DFT results

compound	method	activation barrier from the adsorbed reactant [eV]
decomposition of adsorbed Si(CH3)3 to adsorbed Si(CH3)2 and adsorbed CH3 on the Ir(111) surface	RPBE//rev-vdW-DF2	0.45